DFT results

Compound, Symmetry, System, Theory, Remark, Result
BBeGa, F-43m, -, PBEsol, -, density of states within about 0.2 eV of the Fermi level 0.046 states/eV per atom; shear modulus (Hill average) 108.0 GPa; Young's modulus (Hill average) 259.8 GPa; elastic constant C11 323.1 GPa; elastic constant C12 56.78 GPa; elastic constant C44 93.84 GPa
ZrAuInSn, Pmmm, -, r2SCAN, -, "density of states within about 0.2 eV of the Fermi level 0.378 states/eV per atom; mean Fermi velocity 6.381 10⁵ m/s; Drude plasma energy (mean over directions) 5.298 eV; resistivity times mean free path, ρλ (mean over directions) 14.30 10⁻¹⁶ Ω m²"
Ba2Ca3Ge, R-3m, -, SCAN+rVV10, "doubtful: the average over energy may be far from the value at the Fermi level itself, and can even change the other way", density of states within about 0.2 eV of the Fermi level 0.893 states/eV per atom
NbPd2Cu, P4/mmm, -, PBEsol+SOC, -, density of states within about 0.2 eV of the Fermi level 1.872 states/eV per atom
GaGe2SbSe5, P3m1, -, optPBE-vdW, -, density of states within about 0.2 eV of the Fermi level 0.319 states/eV per atom
In2Rh2Sn, P-3m1, -, PBEsol, -, density of states within about 0.2 eV of the Fermi level 0.435 states/eV per atom; shear modulus (Hill average) 54.47 GPa; Young's modulus (Hill average) 144.3 GPa; elastic constant C11 207.2 GPa; elastic constant C12 105.5 GPa; elastic constant C13 95.31 GPa
AlBaCu2, R-3m, uniaxial strain ε = +0.75% along [0001], optB86b-vdW, -, density of states within about 0.2 eV of the Fermi level 0.522 states/eV per atom; mean Fermi velocity 5.683 10⁵ m/s
Au2Cd2La, I4/mmm, -, r2SCAN, -, "density of states within about 0.2 eV of the Fermi level 0.503 states/eV per atom; Drude plasma energy (mean over directions) 5.670 eV; Drude plasma energy (in the basal plane) 5.940 eV; Drude plasma energy (along c) 5.089 eV; resistivity times mean free path, ρλ (mean over directions) 12.00 10⁻¹⁶ Ω m²; resistivity times mean free path, ρλ (in the basal plane) 11.18 10⁻¹⁶ Ω m²"